DFT results

| compound | symmetry | system | functional | remark | result |
|---|---|---|---|---|---|
| TbMgPd | P-62m | - | r2SCAN | - | shear modulus 18 GPa; elastic modulus 49 GPa |
| lanthanum sulfochloride(0001) surface | R-3m | - | r²SCAN+rVV10 | - | ionization potential (IP) 6.48 eV |
| Cr₄N₅Zr(31-2) surface | C2/m | - | r2SCAN | - | work function φ 3.52 eV |
| K₂NbO₄Ta | Pmma | - | r²SCAN+rVV10 | - | density 6.93 g/cm^3; energy above the lowest-energy combination of other phases 93 meV per atom; cohesive energy 5.93 eV atom⁻¹ |
| C₃Cr₂Ti₂ | C2/m | neutral C vacancy, C-rich regime | r2SCAN | - | formation energy E_f 1.61 eV |
| Y5Ni10Cu2 | Imm2 | interstitial He | r2SCAN | in a cell of 17 atoms | interstitial helium binding energy -0.99 eV; effective volume of one added helium atom 2.6 Å3 |
| AlGeNdO₆Sr | R3 | - | r2SCAN | 4f levels left out | calculated bandgap energy 4.43 eV |
| GdLa | P6₃/mmc | - | r2SCAN | - | shear modulus 20 GPa; elastic modulus 48 GPa |
| Ca₁₂Gd₅O₃₆Ta₅TiZr | P-1 | - | HSE06 | - | calculated bandgap energy 4.76 eV |
| Y2NiCrO6 | P21/c | - | r²SCAN+U | - | max. atomic moment 1.67 μB; μ_0M_s 0.00 T; ferromagnetic stabilization energy relative to the lowest competing magnetic order -7 meV per magnetic atom |
| CsTa₆Te₁₂ | P-1 | - | r²SCAN+rVV10 | - | bulk modulus B 19 GPa |
| Ti3Sn | Fm-3m | (100) surface | r2SCAN | - | E_surf 1.64 J m⁻² |
| Sb₃Sc₃ZnZr₂ | P6₃/mcm | - | r²SCAN+rVV10 | the magnetic order is undecided | max. atomic moment 0.09 μB; μ_0M_s 0.04 T; abs(P(E_F)) 10 %; ferromagnetic stabilization energy relative to the lowest competing magnetic order 1 meV per magnetic atom |
| CoLa₃MgO₈Sr | Amm2 | - | r²SCAN+U | - | density 6.29 g/cm^3 |
| pyrochlore cadmium pyrotantalate | - | metal: Li | r2SCAN | - | reduction potential vs. Li 2.22 V; first-step Li uptake capacity 77 mAh/g |
| Bi₄O₈TeY₂(001) surface | P4₂/mcm | - | r²SCAN+rVV10 | - | E_surf 0.37 J m⁻² |